[r²SCAN ΔSCF on r²SCAN+rVV10 geometries] hydroxylated monoclinic ZrO2(-111), with 4.5 bridging OH per nm², P atom (in ClP; bonded to Cl, and to 2 O of the surface) of reacted PCl3 (split into ClP (on O) and 2 × Cl (on Zr)), coverage 0.75 per nm² (remark: not checked against measurements; other products may be lower): P 2p3/2 core-level shift with respect to P bound to 3 Cl atoms in gaseous PCl₃ = -2.40 eV, P 2p3/2 binding-energy shift excluding final-state relaxation, relative to P coordinated to 3 Cl in gaseous PCl₃ = -1.04 eV, screening contribution to the P 2p3/2 binding energy shift with respect to P bound to 3 Cl atoms in gaseous PCl₃ = -1.36 eV
[all-electron r²SCAN ΔSCF on r²SCAN+rVV10 geometries] gaseous phosphoryl chloride (POCl3), P atom (bonded to O and 3 Cl), single molecule in vacuum: P 2p3/2 core-level shift with respect to P bound to 3 H atoms in gaseous PH₃ = 3.74 eV